Computed values

amorphous SiO$_{2}$ surface bearing 1.4 free OH groups per square nanometer, etch step (*O)2SiF2 + HF(g) + H2O(g) → (*O)SiF3 + *OH + H2O(g) (HF breaking the Si-O back bond, with H2O as the proton's relay; once the site has reacted with 1 HF), cleavage of the 1.61 Å bond of the Si initially coordinated by F at 1.58 and 1.58 Å and O at 1.59 and 1.61 Å, cell area 1.45 nm²
functional: RPBE//r2SCAN+rVV10
remark: r2SCAN+rVV10 missed its lab check on barriers; one patch of a glass that a learned potential made; one site of one small amorphous model; the surface is metastable, as it has a lower form
activation energy E$_{a}$ with respect to the adsorbed reactant state: 1.64 eV
relative TS energy (separated reactants = 0): 0.99 eV
ΔE‡_rev (adsorbed products → TS): 1.79 eV

Ni₁ on 1.5% biaxially strained (tensile) monolayer WS$_{2}$
functional: HSE06+D3(BJ)//r2SCAN+rVV10
remark: the same calculation in r2SCAN+rVV10 missed its lab check on metal adatoms; D3's coefficients switch near this geometry
atomic adsorption energy with respect to the isolated atom (negative means binding): -2.250 eV

slab model of the antipolar orthorhombic Pbca Hf$_{0.5}$Zr$_{0.5}$O$_{2}$ (100) surface (free-standing, 6 cation layers), indexed using lattice parameters 10.0, 5.2 and 5.1 Å, alternating planes of hafnium and zirconium, uptake of 1 HF per 27 Å² cell on each face
functional: r2SCAN on r2SCAN+rVV10 geometries
remark: not checked against measurements; sensitive to the arrangement of H
abs. face-to-face vacuum-level offset: 0.02 eV

reactant complex of the gas-phase ligand exchange Mo((CH3)3CN)2Cl2 + SiH3N(CH3)2 → Mo((CH3)3CN)2(N(CH3)2)Cl + SiH3Cl, singlet state
functional: ωB97X-D3(BJ)
Si–Cl distance (bond formed in the reaction): 3.00 Å
silicon-chlorine bond order from Mayer analysis for the bond that the reaction forms: 0.10